DFT results

Crystal & Space group & System & Theory & Remark & Result \\
\hline
BiSbTe & Pnma, #62 & - & DFT (LDA) & - & calculated gap between filled and empty levels 0.000 eV \\
Nb-Ir-Pt compound Nb$_{3}$IrPt$_{2}$ & P4/mmm, #123 & (110) slab, 7.9 Å film & DFT-HSE06 & doubtful: it includes the strain energy of another functional's geometry & surface energy 2.81 J/m2 \\
Zr-Pt-Cu-Ag compound Zr$_{2}$Pt$_{12}$CuAg & I4/mmm, #139 & - & EAM (force field) & - & transverse speed of sound in a polycrystal 1.373 km/s; elastic Debye temperature 184.7 K \\
Ta-Mn-Fe compound Ta$_{5}$Mn$_{4}$Fe & P4/mmm, #123 & (101) slab, 8.9 Å film & HISS & - & work function 3.97 eV \\
Sc3GeS2 & P-3m1 & (11-20) surface, 7.4 Å film & DFT-r2SCAN & - & work function 3.68 eV \\
ordered Hg$_{0.4}$Zn$_{0.6}$Se & Imm2, #44 & (100) slab, 6.2 Å film & DFT-PBEsol & - & calculated band gap 1.31 eV \\
cadmium mercury telluride Cd$_{2}$HgTe$_{3}$ & Cmc2$_{1}$, #36 & (110) slab, 13.8 Å film & DFT (LDA) & - & electron affinity 4.54 eV \\
LiBrF4 & I-4 & neutral F vacancy, 48-atom cell, from the pure elements & DFT-HSE06 & doubtful: it includes the strain energy of another functional's geometry & formation energy 2.32 eV \\
Co-Cu-Ag-Al compound Co$_{2}$Cu$_{2}$Ag$_{3}$Al & P4mm, #99 & - & DFT-r2SCAN & - & volume 13.8 Å³/atom \\
Ca2Pt6Pd2P & Cm & Ga substituting for Pt (8-fold site), 1 in 18 & DFT-HSE06 & - & density of states within about 0.4 eV of the Fermi level 0.331 states/eV per atom \\
V-Rh compound VRh$_{5}$ & Amm2, #38 & - & DFT-HSE06 & - & density of states within about 0.4 eV of the Fermi level 0.843 states/eV per atom \\
zirconium nitride Zr$_{3}$N$_{2}$ & R3m, #160 & (11-20) slab, 9.6 Å film & HISS & - & calculated band gap 0.00 eV \\